Calculated properties

monoclinic hafnium(IV) oxide in P2_1/c, No. 14, vacancy–C complex (VO–CO), charge +1, spin 1/2, on the O site with 4 Hf at a mean 2.20 Å and the O site with 3 Hf at a mean 2.08 Å, about C1 symmetry, nucleus: Hf with 6 O at 2.05 to 2.23 Å and 1 C at 2.34 Å, 2.34 Å from the atom with the most spin | hybrid DFT (HSE06) (remark: this charge is never the stable one; the isotropic part lacks core polarization) | ¹⁷⁷Hf A-tensor eigenvalue of smallest magnitude: 68.1 MHz | ¹⁷⁷Hf HFC principal value Aii (second largest in magnitude): 69.3 MHz | ¹⁷⁷Hf principal hyperfine coupling constant (largest in magnitude): 106 MHz